Simulation summary

Q: What does r2SCAN meta-GGA give for one impact of a neutral 8 eV He atom on clean W(100) (incident along the normal, on a line that passes 1.63 Å from W at the top and 1.06 Å from W 1.5 Å below the top, slab at 0 K, at the moment of the greatest force on the projectile) (remark: not checked against measurements; one trajectory, not a mean)?
A: The relative potential energy (reference: substrate at rest, projectile far from the surface) is 6.80 eV.

Task: estimate the RPBE on r2SCAN geometries result for one impact of a neutral 6.8 eV Xe atom on clean Pt(111) (projectile launched 45° from the normal, aimed to miss one top-layer platinum atom by 1.72 Å and another by 1.99 Å, 0 K substrate, taken when the projectile feels the strongest force) (remark: not checked against measurements; one trajectory, not a mean).
Answer: relative potential energy (reference: substrate at rest, projectile far from the surface) 2.87 eV

Q: What does RPBE on r2SCAN geometries give for one impact of a neutral 5 eV Cl atom on Si(100)-(2×1):Cl with one Cl per dimer Si atom (incident along the normal, aimed at a point 0.1 Å from the highest Si atom, on a line that passes 0.75 Å from Cl 1.9 Å above the top and 0.10 Å from Si at the top, slab at 0 K, at the moment of the greatest force on the projectile) (remark: not checked against measurements; one trajectory, not a mean)?
A: The relative potential energy (reference: substrate at rest, projectile far from the surface) is 2.40 eV.